According to r²SCAN, Pt3ZnGa2 (P6/mmm) has a ΔEf of -0.6 eV atom⁻¹.
According to r²SCAN, MgNiP₂ (No. 14) has a ΔEf of -0.4 eV atom⁻¹.
At the HSE06 level, GeO₃Rb₂Sn (No. 160) shows a ΔEf of -1.4 eV atom⁻¹.
At the r2SCAN+rVV10 level, TlIF4 (Immm) shows a ΔEf of -1.6 eV atom⁻¹.